Nb5Ir4Pd [P4/mmm], (101) surface, 5.6 Å film / SOGGA (remark: doubtful: it includes the strain energy of another functional's geometry) / surface energy 3.20 J/m²